DFT results

r²SCAN predicts that the (001) surface of Zn4BeS5 in I-4m2 (ending in half a plane of Be over S) has a vertical relaxation of surface beryllium (negative towards the centre of the slab) of -0.97 Å.
r²SCAN predicts that the (001) surface of NdBi2O4Cl in P4/mmm (ending in half a plane of Cl over Bi) has a vertical relaxation of surface chlorine (negative towards the centre of the slab) of -0.35 Å.
r²SCAN+U+rVV10 predicts that the (11-1) surface of NiSb2F12 in P-1 (ending in 2 F over 4 F) has a vertical relaxation of surface fluorine (negative towards the centre of the slab) of 0.07 Å.
r²SCAN+rVV10 predicts that the orthorhombic K2AuSb (310) surface in No. 63 (Sb termination above 2 K) has a vertical relaxation of surface antimony (negative towards the centre of the slab) of -0.05 Å.
r²SCAN gives the orthorhombic Bi2InS4 (100) surface in No. 55 (S termination above S and Bi) a vertical relaxation of surface sulfur (negative towards the centre of the slab) of -0.09 Å.
r²SCAN+rVV10 gives a (010) slab of orthorhombic boron thiophosphate (BPS4) in No. 23 (2 S termination above BP) a vertical relaxation of surface sulfur (negative towards the centre of the slab) of 0.10 Å.
r²SCAN predicts that the orthorhombic Ce2NiB10 (201) surface in No. 55 (2 B termination above B) has a vertical relaxation of surface boron (negative towards the centre of the slab) of -0.14 Å.
r²SCAN gives the monoclinic CaP7 (001) surface in No. 14 (CaP termination above 2 P) a vertical relaxation of surface calcium (negative towards the centre of the slab) of -0.54 Å and a vertical relaxation of surface phosphorus (negative towards the centre of the slab) of -0.04 Å.
r²SCAN predicts that the orthorhombic Mg3MoN4 (010) surface in No. 31 (Mg2N2 termination above MgMoN) has a vertical relaxation of surface nitrogen (negative towards the centre of the slab) of -0.06 Å and a vertical relaxation of surface magnesium (negative towards the centre of the slab) of -0.23 Å.
r²SCAN gives the tetragonal triiron boride (110) surface in No. 82 (Fe termination above Fe and FeB) a vertical relaxation of surface iron (negative towards the centre of the slab) of -0.04 Å.
r²SCAN+rVV10 predicts that the 1T-titanium disulphide (0001) surface in No. 164 (S termination above Ti) has a vertical relaxation of surface sulfur (negative towards the centre of the slab) of 0.01 Å.
r²SCAN predicts that the tetragonal La3Ti2O7 (102) surface in No. 139 (TiO2 termination above La) has a vertical relaxation of surface titanium (negative towards the centre of the slab) of -0.48 Å and a vertical relaxation of surface oxygen (negative towards the centre of the slab) of -0.40 Å.
r²SCAN gives the (110) surface of YAu in Cmcm (ending in Au over Y) a vertical relaxation of surface gold (negative towards the centre of the slab) of -0.17 Å.
r²SCAN+rVV10 gives the (100) surface of BaSrMgAsP in Cmc21 (ending in BaSrMgAsP over BaSrMgAsP) a vertical relaxation of surface barium (negative towards the centre of the slab) of -0.09 Å, a vertical relaxation of surface strontium (negative towards the centre of the slab) of -0.14 Å, a vertical relaxation of surface magnesium (negative towards the centre of the slab) of -0.03 Å, a vertical relaxation of surface arsenic (negative towards the centre of the slab) of 0.13 Å and a vertical relaxation of surface phosphorus (negative towards the centre of the slab) of -0.25 Å.
r²SCAN predicts that the trigonal LiYCu2P2 (10-10) surface in No. 164 (half a layer of LiY termination above CuP) has a vertical relaxation of surface lithium (negative towards the centre of the slab) of -0.43 Å and a vertical relaxation of surface yttrium (negative towards the centre of the slab) of -0.28 Å.
r²SCAN gives the orthorhombic Na2AgAs (110) surface in No. 63 (Na termination above As) a vertical relaxation of surface sodium (negative towards the centre of the slab) of -0.26 Å.
r²SCAN+U predicts that a (100) slab of monoclinic Fe2O2(TeO3) in No. 14 (O termination above Te) has a vertical relaxation of surface oxygen (negative towards the centre of the slab) of -0.07 Å.
r²SCAN+rVV10 predicts that the (100) surface of SiSeS in C2/m (ending in Se over S) has a vertical relaxation of surface selenium (negative towards the centre of the slab) of 0.08 Å.
r²SCAN gives the triclinic Y4Zr3O12 (001) surface in No. 2 (2 O termination above Zr) a vertical relaxation of surface oxygen (negative towards the centre of the slab) of -0.04 Å.
r²SCAN predicts that the rhombohedral Sc8C4N (0001) surface in No. 166 (half a layer of N termination above 3 Sc) has a vertical relaxation of surface nitrogen (negative towards the centre of the slab) of -0.49 Å.
r²SCAN predicts that a (101) slab of orthorhombic manganese disulphide (MnS2) in No. 58 (S termination above Mn) has a vertical relaxation of surface sulfur (negative towards the centre of the slab) of 0.04 Å.
r²SCAN gives the orthorhombic K2HgCl4·H2O (101) surface in No. 55 (K termination above KH) a vertical relaxation of surface potassium (negative towards the centre of the slab) of -0.21 Å.
r²SCAN gives the (110) surface of Ba6ZrO8 in Fm-3m (ending in half a plane of Ba over 2 O) a vertical relaxation of surface barium (negative towards the centre of the slab) of -0.18 Å.
r²SCAN+U predicts that the triclinic BaMnP2O7 (01-1) surface in No. 2 (O termination above O and Ba) has a vertical relaxation of surface oxygen (negative towards the centre of the slab) of -0.38 Å.
r²SCAN predicts that the (10-11) surface of Mg3In in P63/mmc (ending in 2 Mg over MgIn) has a vertical relaxation of surface magnesium (negative towards the centre of the slab) of -0.08 Å.
r²SCAN gives the (100) surface of Y3Ga9Al2 in Immm (ending in Y3Ga9Al2 over Y3Ga9Al2) a vertical relaxation of surface yttrium (negative towards the centre of the slab) of -0.14 Å and a vertical relaxation of surface aluminum (negative towards the centre of the slab) of 0.04 Å.
r²SCAN gives the hexagonal TiCrC (10-10) surface in No. 189 (Ti termination above C) a vertical relaxation of surface titanium (negative towards the centre of the slab) of -0.14 Å.
r²SCAN gives the rhombohedral Mn2Co4GaSi (11-20) surface in No. 166 (Mn2Co4GaSi termination above Mn2Co4GaSi) a vertical relaxation of surface cobalt (negative towards the centre of the slab) of 0.04 Å, a vertical relaxation of surface manganese (negative towards the centre of the slab) of 0.03 Å, a vertical relaxation of surface silicon (negative towards the centre of the slab) of -0.18 Å and a vertical relaxation of surface gallium (negative towards the centre of the slab) of 0.02 Å.
r²SCAN gives the hexagonal Nb7Ru6B8 (11-20) surface in No. 175 (Nb termination above NbB) a vertical relaxation of surface niobium (negative towards the centre of the slab) of -0.12 Å.
r²SCAN gives the tetragonal TiIrPtAl (112) surface in No. 119 (TiIrPtAl termination above TiIrPtAl) a vertical relaxation of surface platinum (negative towards the centre of the slab) of -0.10 Å, a vertical relaxation of surface iridium (negative towards the centre of the slab) of -0.15 Å, a vertical relaxation of surface aluminum (negative towards the centre of the slab) of 0.05 Å and a vertical relaxation of surface titanium (negative towards the centre of the slab) of -0.01 Å.
r²SCAN predicts that the (100) surface of CuPSe in Pnma (ending in Se over Cu) has a vertical relaxation of surface selenium (negative towards the centre of the slab) of 0.10 Å.
r²SCAN gives the (010) surface of Cu2GeSeS2 in Imm2 (ending in Cu over S) a vertical relaxation of surface copper (negative towards the centre of the slab) of -0.52 Å.